Crystal & Symmetry & System & Functional & Result & observed \\
\hline
ilmenite-type MgGeO3 & R-3 & - & DFT (PBE) & average ε$_{∞}$ 3.644; n$_{∞}$ (orientational average) 1.909; optical birefringence (extraordinary minus ordinary) -0.098 & MgGeO3 (phase not stated): refractive index = 1.741 (at 589 nm, least principal value) \\
wurtzite SiGe & P63mc & (11-20) surface, 9.8 Å film, hydrogen-capped & HSE06@PBE & conduction band minimum below the vacuum level 2.99 eV & - \\
Zn12SeSTe10 & P1 & - & DFT (r2SCAN) & mean bond length at the S site for 4-fold coordination 2.387 Å & - \\
MnNi$_{3}$Al$_{2}$ & P4/mmm & Fe$_{Ni}$ defect (next to 8 Al), 1 in 12 & DFT (r2SCAN) & energy of substitution 0.84 eV & - \\
SnGe$_{2}$SeTe$_{2}$(11-20) slab & P3m1 & 8.4 Å film & DFT (PBEsol) & calculated minimum direct band gap 0.675 eV & - \\
Na$_{3}$AsS$_{4}$(001) slab & I-43m & 10.5 Å film & DFT (LDA) & ionization energy 5.97 eV & - \\
hcp Tl & - & O$_{i}^{0}$ defect, under -1% of biaxial strain in the (0001) plane, 36-atom cell, from the pure elements & DFT (PBE) & defect formation energy -0.91 eV & - \\
BiSbSe3 & R3m & sheet, 1 layer & r²SCAN+D3(BJ) & calculated electronic band gap 0.99 eV & - \\
Au$_{2}$Cu$_{2}$InSn & I4mm & - & PET-MAD-S 1.6 (machine-learned potential) & bulk modulus 96 GPa & - \\
Na$_{4}$HF$_{3}$ & Pm-3m & - & PET-MAD-S 1.6 (machine-learned potential) & Hill-averaged shear modulus G$_{H}$ 31.60 GPa; VRH Young's modulus 75.92 GPa; enthalpy of mixing ΔH$_{mix}$ from the Fm-3m end members NaF and NaH -7.663 meV/atom; polycrystalline Poisson's ratio ν (Hill average) 0.201; longitudinal sound velocity v$_{l}$ (polycrystalline) 5.784 km s⁻¹; polycrystalline transverse sound velocity 3.538 km s⁻¹ & - \\
delafossite LaCuO$_{2}$(11-20) slab & R-3m & 3.8 Å film & DFT (r2SCAN) & average nearest-neighbour interatomic distance 1.896 Å; film thickness (nucleus to nucleus) 1.744 Å; shortest nearest-neighbor distance 1.781 Å & - \\
Si2N2O & Cmc21 & - & DFT (LDA) & E$_{form}$ -1.96 eV per atom & formation enthalpy = -887.5 kJ/mol, or -1.84 eV/atom (sinoite, 298.15 K) \\